DFT results

Q: What does MACE-MPA-0 (machine-learned potential) give for Ca8N2P2SeTe [Amm2, No. 38]?
A: The formation enthalpy is -1.27 eV/atom.